First-principles data

r2SCAN+rVV10 with HSE06 band edges predicts that germanium at the arsenic position (GeAs) in K₃AlAs₂ (potassium aluminum arsenide) (space group P-1) (2i site at (0.3, 0.66, 0.81), under the growth conditions most favorable for the defect) (remark: further charges may be stable) has a formation energy ΔEf with the Fermi level at the center of the bandgap of 0.70 eV.
r2SCAN with HSE06 band edges predicts that S on F's site in BaSr2AlO4F (space group I4/mcm) (in the growth that favours it most) has a formation energy ΔEf with the Fermi level at the center of the bandgap of 1.78 eV.
r2SCAN with HSE06 band edges predicts that chlorine at the oxygen position (ClO) in γ-Y₂Si₂O₇ (Wyckoff site 4e at 0.29, 0.55, 0.14, growth conditions giving the lowest defect formation energy) has a formation energy ΔEf with the Fermi level at the center of the bandgap of 0.76 eV.
r2SCAN with HSE06 band edges predicts that O on Sb's site in Ga2SbP (space group I-42d) (in the growth that favours it most) (remark: further charges may be stable) has a formation energy ΔEf with the Fermi level at the center of the bandgap of 2.52 eV.
r2SCAN with HSE06 band edges predicts that a phosphorus vacancy defect (VP) in In₃GaP₄ (indium gallium phosphide) (space group P-43m) (under the most favorable growth conditions for the defect) (remark: further charges may be stable) has a formation energy ΔEf with the Fermi level at the center of the bandgap of 2.01 eV.
r2SCAN+rVV10 with HSE06 band edges predicts that a selenium-on-arsenic antisite (SeAs) in HgInAsSe (space group R3m) (under the most favorable growth conditions for the defect) (remark: Its formation energy is below zero at every Fermi level, so either the crystal takes up this defect in bulk, or a competing phase that would limit it isn't listed) has a formation energy ΔEf with the Fermi level at the center of the bandgap of -0.26 eV.
r2SCAN+rVV10 with HSE06 band edges predicts that carbon at the phosphorus position (CP) in Ca₆Bi₂AsP (space group P2₁/c) (under the most favorable growth conditions for the defect) (remark: further charges may be stable) has a formation energy ΔEf with the Fermi level at the center of the bandgap of 2.42 eV.
r2SCAN+rVV10 with HSE06 band edges gives arsenic at the tellurium position (AsTe) in hexagonal GaTe (under the most favorable growth conditions for the defect) a formation energy ΔEf with the Fermi level at the center of the bandgap of 0.42 eV.
r2SCAN+rVV10 with HSE06 band edges predicts that oxygen at the iodine position (OI) in Rb₃Tl₂I₅ (rubidium thallium iodide) (space group C2/m) (2c position, (x, y, z) = (0, 0, 0.5), growth chemical potentials minimizing the defect's E_form) has a formation energy ΔEf with the Fermi level at the center of the bandgap of 1.08 eV.
r2SCAN with HSE06 band edges gives zinc at the yttrium position (ZnY) in cubic Y₂O₃ (Wyckoff position 24d at (0.28, 0, 0.25), chemical potential limit that minimizes the defect formation energy) a formation energy ΔEf with the Fermi level at the center of the bandgap of 1.13 eV.
r2SCAN with HSE06 band edges predicts that a silicon-on-arsenic antisite (SiAs) in chalcopyrite CdSiAs₂ (under the most favorable growth conditions for the defect) has a formation energy ΔEf with the Fermi level at the center of the bandgap of 0.84 eV.
r2SCAN with HSE06 band edges predicts that a selenium-on-tellurium antisite (SeTe) in Zn₅TeSe₄ (space group I-4m2) (under the most favorable growth conditions for the defect) (remark: Its formation energy is below zero at every Fermi level, so either the crystal takes up this defect in bulk, or a competing phase that would limit it isn't listed) has a formation energy ΔEf with the Fermi level at the center of the bandgap of -0.14 eV.